Calculated properties

Compound & Symmetry & System & Method & Remark & Result \\
\hline
hydroxylated monoclinic ZrO2(-111), with 4.5 bridging OH per nm² & - & etch step *Zr + *OH + HCl(g) + H2O(g) → *Zr-Cl + H2O(g) + H2O(g) (HCl turning OH into H2O, with H2O as the proton's relay), cell area 1.33 nm² & ωB97M-V//r2SCAN+rVV10 & not checked against measurements & reaction energy (from the separated reactants to the separated products) -0.32 eV; reaction energy (from the separated reactants to the separated products, at the best site found) -0.67 eV; reaction energy (from the separated reactants to the adsorbed products, before desorption) -2.70 eV \\
SiGe cluster model GeH(SiH3)2-H undergoing Ge-H oxidation by aqueous HO2⁻ & - & 3 further explicit waters, etchant at 1 mol/L & PBE0-D3(BJ)/SMD//B3LYP-D4 & this method missed its lab check & Gibbs energy of the reactant complex relative to the separated reactants (25 °C) 19.5 kJ/mol; Gibbs energy of the product complex relative to the separated reactants (25 °C) -331.2 kJ/mol \\
HfO2:Gd (Pca2₁, 6.25% cation-site substitution, 1.56% of O sites vacant for charge balance) & - & (111) thin film under -1% epitaxial strain, equal biaxial, one Hf30Gd2O63 SQS supercell, single-domain, Cartesian 1 along the longest lattice vector of the polar cell, 3 along +P with fluorite as the zero of polarization & r2SCAN+rVV10 & not checked against measurements & piezoelectric constant d33,f of a clamped film (along its normal) -2.63 pm/V \\
beta-Si3N4 & P63/m & Sc on Si's site, charge -1, no free-carrier scattering, 1e20 defects/cm³, averaged over directions & HSE06 (partly with r2SCAN force constants) + T-matrix and Boltzmann transport & the same calculation in r2SCAN missed its lab check on dopants that give free carriers; the defect's scattering is probably a little low; this method makes the pure crystal's conductivity far too high; a defect's relative effect may be much too large & reduction of the lattice thermal conductivity at 300 K 60 % \\